Calculated properties

1. dissociative electron attachment to gas-phase PbBr2 yielding PbBr⁻ + Br: CCSD(T)//ωB97X-D3(BJ) (remark: not checked against measurements) 0 K thermochemical limit for the reaction 1.54 eV
2. B3 aluminium arsenide, Nb replacing Al: r2SCAN with HSE06 band edges lower limit of the stable charge states 0.00 e
3. the reaction Ta(N(CH3)2)5* → Ta(N(CH3)2)4* + N(CH3)2* on N-terminated ε-TaN(10-11): harmonic transition-state theory on rev-vdW-DF2 (remark: this method missed its lab check on barriers; no saddle, as the path falls straight to the products) log10 of the reverse rate coefficient in s⁻¹ per surface site at 300 °C, for unit coverages of the reacting species -9.3, log10 of the reactive sticking probability at 300 °C 0.0
4. the gas-phase dissociation AsMe2(NHMe) → AsMe(NHMe) + CH3: PBE0-D3(BJ)//ωB97X-D3(BJ) (remark: not checked against measurements) ΔE_diss(0 K) 2.53 eV
5. dissociative electron attachment to gas-phase RhH(CO)3 yielding H⁻ and Rh(CO)3: CCSD(T)//ωB97X-D3(BJ) (remark: not checked against measurements) 0 K thermochemical limit for the reaction 2.36 eV
6. (2×1)-reconstructed Ge(100) surface with each dimer atom capped by a single H, band of the antisymmetric C-H stretch of CH3 bonded to C (6 modes per cell) at the reacting site after the step Ge-H* + Hf(NEtMe)4 → Ge-Hf(NEtMe)3* + HNEtMe, simulation cell of 1.3 nm²: rev-vdW-DF2 (remark: the product may have lower forms) average length of the bonds undergoing the stretching vibration 1.102 angstrom
7. Si-doped t-Hf0.5Zr0.5O2 (P42/nmc, 12.5% Si on cation sites), stress-free, Hf14Zr14Si4O64 SQS supercell, one configuration: HSE06 (remark: not checked against measurements; the tetragonal cell is distorted, and is tetragonal only on average) shortest pseudocubic lattice parameter 5.015 angstrom, intermediate pseudocubic lattice parameter 5.045 angstrom, maximum pseudocubic lattice parameter 5.266 angstrom
8. amorphous InGaZnO4 (cooled at 3 K/ps), O atom (bonded to 2 In and 1 Zn; 3.16 Å from the defect) at interstitial H (charge +1; as a hydroxyl; nearest metals Ga at 2.5 Å, Ga at 2.6 Å, In at 2.6 Å, In at 2.7 Å and In at 2.7 Å): HSE06 on r2SCAN geometries (remark: such values missed their lab check; a learned potential made the glass) ¹⁷O quadrupolar coupling constant C_Q 4.61 MHz
9. MoSe2 (2H polytype, P63/mmc) containing 5.0×10²⁰ P atoms per cm³ on 1.56% of its Se lattice sites, bulk layered structure, periodically repeated neutral impurities, r2SCAN+rVV10 lattice of the pure host, spin-orbit coupling not included: TASK on r2SCAN+rVV10 geometries (remark: not checked against measurements) energy of the conduction valley at 0.25 of the way from K to H relative to the band edge (undoped host) 0.033 eV, change on doping in the energy of the conduction valley at 0.25 of the way from K to H relative to the band edge -0.015 eV, depth of the valence valley at K below the valence band edge (undoped host) 0.330 eV, change on doping in the depth of the valence valley at K below the valence band edge 0.031 eV
10. amorphous SiO2 with 4.1 OH per nm², surface O atom (bonded to Si, and to Sn of the adsorbate; 0.2 Å below the adsorbate-free surface's top heavy atom; one of 2 alike) beside the adsorbed product of the step O-H* + O-Sn(NMe2)3* → (O)2Sn(NMe2)2* + HNMe2 (earlier: Sn(NMe2)4 binds at O-H and loses NMe2 as HNMe2), coverage 0.69 per nm²: r2SCAN on r2SCAN+rVV10 geometries (remark: one small patch, and a learned potential made the glass; the surface is metastable, as it has a lower form; the product may have lower forms) Bader effective charge of oxygen in the ground state -1.45 e, O Bader charge (core-hole state, incl. hole charge) -0.83 e, initial-state O 1s CLS range over like atoms (max − min) 0.15 eV
11. the gas-phase dissociative ionization e⁻ + ZnHMe → ZnMe + H⁺ + 2 e⁻: CCSD(T)//ωB97X-D3(BJ) (remark: not checked against measurements) 0 K thermochemical limit for the reaction 17.01 eV
12. reaction IrCp(CO)2(g) + 1/2 chd(g) → Ir(s) + 1/2 C6H6(g) + CpH(g) + 2 CO(g), chd: 1,3-cyclohexadiene: ωB97M-V with measured sublimation enthalpies (remark: this method missed its lab check) enthalpy change of the reaction at 298 K 0.59 eV